Calculated properties

| Compound | Space group | Functional | Result |
|---|---|---|---|
| TlHIBr | R3m | r²SCAN+rVV10 | electron effective mass in the ab plane 0.55 m_e; conduction-band effective mass along c 0.56 m_e |
| Sr3AgZn | P2_1/m | DFT-r2SCAN | C44 12.7 GPa; C55 9.6 GPa; C66 12.6 GPa; C15 -0.3 GPa; C25 1.9 GPa; C35 -3.2 GPa |
| SnGe7Te8 | R3m | r²SCAN + spin-orbit coupling | bandgap (r2SCAN, SOC included) 0.36 eV |
| Ta5Al3C | P6_3/mcm | DFT-r2SCAN | Al-site V_zz -2.63 ×10²¹ V/m²; quadrupole asymmetry parameter for aluminum 0.71; unsigned quadrupole coupling constant (QCC) of Al 9.31 MHz; maximum aluminum nuclear quadrupole resonance (NQR) frequency 2.59 MHz; C-site V_zz -0.58 ×10²¹ V/m²; quadrupole asymmetry parameter for carbon 0.00 |
| Sc8MgC4 | C2/m | DFT-r2SCAN | Mg-site V_zz 0.89 ×10²¹ V/m²; quadrupole asymmetry parameter for magnesium 0.62; unsigned quadrupole coupling constant (QCC) of Mg 4.29 MHz; maximum magnesium nuclear quadrupole resonance (NQR) frequency 1.21 MHz |
| HgUI6 | P-1 | r²SCAN+rVV10 | electron DOS effective mass 13 m_e; conduction band effective density of states N_c at 300 K 1.1e+21 cm^-3; energy separation to the next conduction band of the same spin 0.01 eV; spin splitting between the conduction band edges 0.34 eV; effective mass of a hole (m*_h) 13 m_e; in-plane hole effective mass 16 m_e |
| MgZrIr | Pnma | DFT-r2SCAN | cell volume per atom 18.1 A^3/atom |
| C16H14Cl2Mo2N6O5 | P-1 | DFT-HSE06 | calculated VBM–CBM gap 2.96 eV |
| Cu2MnSb | P4/mmm | DFT-r2SCAN | Sb 5p orbital occupancy per atom 4.0; mean energy of the filled antimony 5p states measured from the Fermi level -4.55 eV |
| BaZnF4 | Cmc21 | DFT-r2SCAN | unsigned quadrupole coupling constant (QCC) of Zn 10.6 MHz; maximum zinc nuclear quadrupole resonance (NQR) frequency 3.03 MHz |
| Ba2Al3Si2 | C2/m | DFT-r2SCAN | C11 82.7 GPa; C12 26.2 GPa; C13 22.3 GPa; C22 106 GPa; C23 17.3 GPa; C33 112 GPa |
| TlLa(CO3)2 | C2/c | DFT-r2SCAN | La 4f orbital occupancy per atom 0.2; normalized first moment of the occupied La 4f projected density of states about the VBM -2.33 eV; C 2p orbital occupancy per atom 1.4; normalized first moment of the occupied C 2p projected density of states about the VBM -5.87 eV; O 2p orbital occupancy per atom 4.7; normalized first moment of the occupied O 2p projected density of states about the VBM -2.98 eV |